Q: What does GW (G0W0 from PBE) give for HgK4AsP in R3m?
A: The calculated energy band gap is 1.71 eV.

Task: estimate the LDA result for the SiGe(001) surface in C2/c (H-terminated 9.6 Å slab).
Answer: calculated energy band gap 0.46 eV
Experimentally, Si0.5Ge0.5 (alloy, amorphous) has an optical gap of 1.43 eV (film, hydrogenated a-Si,Ge:H, about 50 at.% Ge, magnetron sputtered, Tauc plot).